Calculated properties

r2SCAN+rVV10//rev-vdW-DF2 predicts that CH<sub>3</sub>OH(a) → CH<sub>2</sub>OH(a) + H(a) on the Ir(211) surface with a preadsorbed fluorine density of 12.8 atoms/nm² (lateral cell area: 1.09 nm²) (remark: the same calculation in rev-vdW-DF2 missed its lab check on clean surfaces' barriers; any barrier to entering the layer is left out) has an energy of the transition state relative to the gas-phase reactant of -0.95 eV.
PBEsol on HSE06 geometries gives Pt on Ga's site in zinc-blende GaAs (space group F-43m) (charge 0, spin 3/2, about Td symmetry, nucleus: As with 4 Ga at 2.45 to 2.46 Å, 10.12 Å from the atom with the most spin, mean of 12 alike) (remark: the ground state is unsure; the isotropic part lacks core polarization; in a test radical the isotropic part was over 25% off the all-electron value) an isotropic ⁷⁵As hyperfine coupling a of 5.05 MHz and an axial ⁷⁵As hyperfine coupling b (A∥ = a + 2b) of 0.88 MHz.
r2SCAN+rVV10 predicts that an N atom (bonded to 2 C and Zr) of intact adsorbed ZrCp(NMe2)3 on bare NiSi(010), in the setting Pnma, whose b is the shortest axis (coverage 0.44 per nm²) (remark: the thin slab distorts; the surface is metastable, as it has a lower form; partly dissociated, with a bond stretched by over 18%) has a bond length N-C of 1.46 Å, a bond length N-Zr of 2.08 Å and a height above the adsorbate-free surface's top heavy atom of 3.8 Å.
harmonic transition-state theory on RPBE//rev-vdW-DF2 gives the reaction HCOOH* → HCOO* + H* on Rh(111) precovered with 1.3 acac per nm² (1.57 nm² cell, acac: acetylacetonate) (remark: any barrier to entering the layer is left out) a log10 of the reaction probability per collision from the gas (300 °C, if the layer doesn't block it) of -5.5.
r²SCAN gives Al substituting for Co at the coincidence interface of Si-terminated CoSi2(111) with bcc Ta(110) (one solute atom per 1.22 nm², matched at 5:8 surface cells, rotated by 24.7°, Ta strained by 0.5% and -1.5%) (remark: this method missed its lab check; an idealized interface, with no sites tried inside the Ta; the conductor would break within itself first) a Rice-Wang change in the work of separation per solute atom (negative if embrittling) (solute on the CoSi2 fracture surface) of -1.09 eV and a change in the work of separation per area (solute on the CoSi2 fracture surface) of -0.14 J/m².
LAK with a full core hole on r2SCAN geometries gives an O atom (neighbours In at 2.09 Å (which has 6 O), In at 2.12 Å (6 O), In at 2.16 Å (6 O), In at 2.26 Å (6 O)) in In<sub>2</sub>O<sub>3</sub> in the amorphous state (melt-quench model no. 6, without defects, 1 eV smearing, energy calibration from the experimental ZnO peak position) (remark: such values missed their lab check; a learned potential made the glass) an onset of the O K-edge absorption (where the cross-section reaches 0.25 Mb) of 531.90 eV, a centroid of the O K-edge absorption (over 528 to 548 eV) of 538.43 eV, a peak energy of the O K-edge absorption (1st of 2 peaks) of 533.3 eV and a peak energy of the O K-edge absorption (2nd of 2 peaks) of 540.3 eV.
optB88-vdW//rev-vdW-DF2 predicts that the reaction TiCpCl3* → TiCl3* + (Cp)* on Al-terminated Al3Ti(110) precovered with 17.1 H per nm² (lateral cell area: 1.4 nm²) (remark: the same calculation in rev-vdW-DF2 missed its lab check on clean surfaces' barriers; the layer rearranges into a higher form than its reference, and a lower one may exist; the search may have missed a lower arrangement of the layer; the path may rise further; only an estimate, as no saddle converged) has an activation barrier from the adsorbed reactant of 1.29 eV.
GGA-PBEsol predicts that the band of the C-C stretch of CH3 bonded to C (mixed with the N-C stretch of CH3 bonded to N; the highest in wavenumber of 3 such; one mode per cell) at the reacting site after the step O-H* + Hf(NEtMe)4 → O-Hf(NEtMe)3* + HNEtMe on Ge(100)-(2×1), with one OH and one H on each dimer, and every OH on the same side of the row (1.3 nm² cell) (remark: the product may have lower forms) has a harmonic wavenumber of 1030 cm-1.
ωB97M-V//ωB97X-D3(BJ) gives the gas-phase dissociation MgPh2⁺ → MgPh⁺ + Ph (remark: not checked against measurements) a dissociation energy at 0 K of 1.83 eV.
optB88-vdW//rev-vdW-DF2 gives the reaction Ru(CH3)Cp(CO)2* → Ru(CH3)(CO)2* + (Cp)* on Ru(0001) precovered with 10.1 H per nm² (lateral cell area: 1.59 nm²) (remark: the same calculation in rev-vdW-DF2 missed its lab check on clean surfaces' barriers; the search may have missed a lower arrangement of the layer; DFT didn't follow the whole path; the clean surface's value is doubtful; it binds differently on the clean surface) an energy of the transition state less that on the clean surface, both relative to the gas of 0.36 eV.
HSE06 ΔSCF on r2SCAN+rVV10 geometries gives a surface Ga atom (bonded to 3 O, and to C of the adsorbate; 0.2 Å below the adsorbate-free surface's top heavy atom) beside reacted hexafluorobutadiene (split into F (on Ga) and C4F5 (on Ga and O)) on bare β-Ga2O3(010) (coverage 0.73 per nm²) (remark: its lab check passed, but had no case like this; the surface is metastable, as it has a lower form; its calibration, in a metal, may not carry over; other products may be lower) a core-level Ga 2p3/2 binding energy (from the vacuum level of the adsorbate-free surface, calibrated to one measured line) of 1122.85 eV.
optB86b-vdW on r2SCAN geometries gives Ag dissolved in TiSi (space group Pnma, No. 62) (chemical-potential range limited by precipitation of the pure elements or by vacancies forming spontaneously, without other compounds as competing phases) (remark: the same calculation in r2SCAN missed its lab check) an equilibrium activation energy of diffusion by Ti vacancies, from its most stable site (Ti-rich) of 8.51 eV and an equilibrium activation energy of diffusion by Ti vacancies, from its most stable site (Si-rich) of 4.51 eV.
ωB97X-D3(BJ) predicts that the gas-phase addition Mo((CH3)3CN)2Cl2 + BCl3 → Mo(BCl2NC(CH3)3)((CH3)3CN)Cl3 has an activation entropy at 298 K and 1 bar (from separated reactants, singlet path) of -210.3 J/(mol K) and a zero-point contribution to the activation enthalpy (from separated reactants, singlet path) of 6.6 kJ/mol.
DD-PBE0 on HSE06 geometries predicts that Ga on Si's site next to Si on C's site in 4H-SiC (space group P63mc) (4H polytype, charge 0, spin 1/2, on the hexagonal site of Si and the quasi-cubic site of C, about Cs symmetry, nucleus: Si with 3 C at 1.87 to 1.88 Å and 1 Si at 2.15 Å, 2.15 Å from the atom with the most spin, mean of 2 alike) has a net spin on the atom (in its Voronoi cell) of 0.022 electrons.
HSE06 gives Pb on Zr's site in monoclinic ZrO2 (space group P21/c) (net spin 1 μB at charge -1 and 0 μB at charge -2) (remark: one charge is never the lowest (negative U); such energies were too low in their lab check) a vertical emission energy if radiative (electron capture at charge -1) of 1.40 eV and a vertical photoionization energy (electron release from charge -2) of 3.40 eV.
r²SCAN predicts that interstitial H in the Al<sub>2</sub>O<sub>3</sub>/Si(001) interface region (0.8 Å into the amorphous Al2O3 from interface 2, the lower (001) face of Si against Al2O3, bonded to 1 O at charge +1, bonded to 1 Si at charge -1, Fermi level at the VBM of Si, against H2 molecules) (remark: one site in one model; its depth differs with its charge; not checked against measurements) has a formation energy (charge -1) of 0.18 eV.
LDA predicts that polar orthorhombic (Pca21) ZrO<sub>2</sub> with Al on 6.25% of the cation sites and Ta on 6.25% of the cation sites (epitaxially strained to the (001) plane of the polar phase at 0% biaxial strain, in its own lowest-energy orientation, single Zr<sub>28</sub>Al<sub>2</sub>Ta<sub>2</sub>O<sub>64</sub> SQS) (remark: not checked against measurements) has a shortest edge of the pseudocubic cell of 4.977 Å, a middle edge of the pseudocubic cell of 5.006 Å and a longest edge of the pseudocubic cell of 5.208 Å.
HISS gives Al on In's site near the interface of amorphous Al2O3 on amorphous In3GaZn2O8 (0.7 Å into the amorphous In3GaZn2O8 from interface 1, at a site bonded to 5 O) (remark: one site in one model; shallow levels aren't counted) a stable charge across the gap of amorphous In3GaZn2O8 of 0.00 e.
GGA-PBEsol predicts that Te diffusion along the Rh(111)/Al-terminated α-Al<sub>2</sub>O<sub>3</sub>(0001) coincidence interface (3:1 coincidence cell, rotation angle 30°, Al<sub>2</sub>O<sub>3</sub> strained by -2.2% and -2.2%) (remark: the same calculation in r2SCAN missed its lab check; an idealized interface; the cell's two interfaces act on each other across the thin layer) has an energy of the substitutional Te above the most stable state of Te there of 0.41 eV and an energy of the pair of substitutional Te and a vacancy on Rh sites above the most stable state of Te there of 0.00 eV.
ωB97M-V/SMD//B3LYP-D4 predicts that the aqueous cleavage of the Ti-O bond of Ti(OH)3-OTi(OH)3 (a cluster model of TiO2) by HF2⁻ (4 further explicit waters, etchant at 1 mol/L, a path on which the metal first binds the new group) (remark: this method missed its lab check; includes the metal's uptake of water; the metal may hold too few waters; forms with a further bridge, which can be much lower, were left out) has a Gibbs energy of the reactant complex relative to the separated reactants (25 °C) of -3.6 kJ/mol, a Gibbs energy of the first transition state relative to the separated reactants (Ti-F forms, 25 °C) of -3.1 kJ/mol, a Gibbs energy of the first intermediate relative to the separated reactants (with the bond whole and a new group other than water on the metal, 25 °C) of -39.5 kJ/mol, a Gibbs energy of the second transition state relative to the separated reactants (Ti-F forms, 25 °C) of -16.2 kJ/mol, a Gibbs energy of the second intermediate relative to the separated reactants (with the bond whole and a new group other than water on the metal, 25 °C) of -62.2 kJ/mol and a Gibbs energy of the third transition state relative to the separated reactants (Ti-O breaks, 25 °C) of -21.1 kJ/mol.
r2SCAN+rVV10 gives clean adatom/rest-atom reconstructed Si(111)-(2×2) after uptake of 3.9 HCl/nm² (A = 1.53 nm² per surface cell) (remark: a rebuilt layer, which a real surface needn't reach) a mean Bader charge before the modification (surface Si bonded to 1 Cl of the added atoms) of 0.03 e, a mean Bader charge after the modification (surface Si bonded to 1 Cl of the added atoms) of 0.63 e, a mean length of the intact back bonds to Si before the modification (surface Si bonded to 1 Cl of the added atoms) of 2.383 Å and a mean length of the intact back bonds to Si after the modification (surface Si bonded to 1 Cl of the added atoms) of 2.350 Å.
ωB97M-V with measured sublimation enthalpies and rev-vdW-DF2's formation energy of the solid gives the reaction 2 Ni(CH2CHCH2)Cp(g) + 2 SiHCl3(g) → Ni2Si(s) + 2 CpH(g) + SiCl2(g) + 3 C2H2(g) + 4 HCl(g) (remark: this method missed its lab check) a reaction enthalpy at 298 K of 6.87 eV.
HISS predicts that the chlorine-on-oxygen substitutional defect in InGaZnO<sub>4</sub> (amorphous, low density, 5.24 g/cm³) (O site, first shell in the undefected cell: 2 Zn at 1.99, 2.00 Å + 2 In at 2.05, 2.16 Å) (remark: a learned potential made the glass; not checked against measurements; one site in one model; includes a lasting rearrangement of the glass) has a Fermi level, counted upwards from the conduction band minimum, at which the ion takes two electrons and parts into a neutral O vacancy and a distant ion (charge +1) of -0.06 eV.
RPBE gives a lone aluminum adatom at a B step on Al(111) whose edge has copper in every second site (remark: the added element's arrangement is assumed) an energy at the step's foot relative to the terrace of -0.563 eV.
HSE06 on r2SCAN geometries gives an O atom (bonded to 2 In and 1 Ga at 1.87 to 2.11 Å) in amorphous In-Ga oxide (In:Ga = 1:2) (defect-free, quenched sample 8) (remark: such values missed their lab check; a learned potential made the glass) a quadrupole coupling C_Q of ¹⁷O of 5.69 MHz.
RPBE//r2SCAN+rVV10 predicts that the reaction O-ZrI3* + NH3 → O-ZrI2(NH2)* + HI (co-reactant's ligand exchange; following O-H* + ZrI4 → O-ZrI3* + HI; the grafted Zr is bonded to one O and one OH of the surface) on α-cristobalite SiO2(101) with 4.9 single silanols per nm² (1.63 nm² cell) (remark: r2SCAN+rVV10 missed its lab check on barriers) has an activation barrier (from the adsorbed state) of 1.79 eV, a transition-state energy (relative to the separated reactants) of 1.10 eV, a reverse barrier (from the adsorbed products) of 0.52 eV and an overall barrier (largest rise from any state to a later one, desorption included) of 1.79 eV.
ωB97M-V/SMD//B3LYP-D4 predicts that the second intermediate in In–As bond cleavage of In(OH)<sub>2</sub>(H<sub>2</sub>O)-AsH<sub>2</sub> (InAs cluster model) by HF in water (2 further explicit waters, etchant at 1 mol/L, a path on which the metal first binds the new group; at this point: with the bond whole and a new group other than water on the metal) has a In-As Wiberg bond order (bond to the leaving group) of 0.45, an intrinsic atomic orbital charge on the central In of 1.48 e, an intrinsic atomic orbital charge on the leaving As of 0.28 e and a In-F Wiberg bond order (new bond) of 0.40.
DD-r2SCAN predicts that the manganese–boron complex (Mn<sub>Ga</sub>–B<sub>Ga</sub>) in wurtzite GaN (space group P6<sub>3</sub>mc, No. 186) (lowest-energy structure taken separately for each charge) (remark: not checked against measurements) has a lowest principal value of the elastic dipole (positive if it expands the crystal) (charge -1, Fermi level at the valence band top) of -13.4 eV, a middle principal value of the elastic dipole (positive if it expands the crystal) (charge -1, Fermi level at the valence band top) of -10.1 eV and a highest principal value of the elastic dipole (positive if it expands the crystal) (charge -1, Fermi level at the valence band top) of -9.9 eV.
PBEsol on HSE06 geometries predicts that the vacancy–carbon complex (V<sub>N</sub>–C<sub>B</sub>) in hexagonal BN (at the measured lattice, charge +1, spin 1/2, about C2v symmetry, nucleus: B with 3 N at 1.44 to 1.50 Å, 2.45 Å from the atom with the most spin, mean of 2 alike) has an isotropic ¹¹B hyperfine coupling a of 6.71 MHz, an axial ¹¹B hyperfine coupling b (A∥ = a + 2b) of 1.72 MHz, a quadrupole coupling eQVzz/h of ¹¹B of 3.35 MHz and a net spin on the atom (in its Voronoi cell) of 0.008 electrons.
PW6B95-D3(BJ)//ωB97X-D3(BJ) predicts that the formation of CoH(CH<sub>3</sub>O)(CO)<sub>3</sub> from Co(CO)<sub>3</sub> and CH<sub>3</sub>OH by gas-phase oxidative addition (remark: the same calculation in ωB97M-V missed its lab check on activation energies) has an activation enthalpy at 298 K (from separated reactants, doublet path) of 102.3 kJ/mol.
r²SCAN gives Zn-substituted GaAlAs<sub>2</sub> (P-4m2, 12.5% of the Al sublattice, dopant concentration 1.4×10²¹ cm⁻³) (atomically ordered alloy, regular array of charge-neutral dopants, local symmetry -42m, undoped lattice constants from r2SCAN) (remark: not checked against measurements) a mean nearest-neighbor distance of Zn of 2.442 Å, a displacement of Zn from the lattice site of 0.00 Å and a mean nearest-neighbor distance of the replaced atom in the undoped host of 2.454 Å.
rev-vdW-DF2//r2SCAN+rVV10 predicts that the etch step *AlF2 + HF(g) → *AlF2-F + H (on 1 O), where F is shared with Al (HF splitting its H-F bond; once the site has reacted with 2 HF) on pristine amorphous Al<sub>2</sub>O<sub>3</sub> (at a site with one Al that starts bonded to F at 1.67, F at 1.75, O at 1.87, O at 1.89 and O at 1.94 Å, 1.11 nm² cell) (remark: not checked against measurements; a barrierless path may exist; a higher saddle may lie on the way; one patch of a glass that a learned potential made; the molecule first splits at other atoms; the saddle covers only a later part of the step) has an activation barrier (from an intermediate) of 0.70 eV and a transition-state energy (relative to the separated reactants) of -0.57 eV.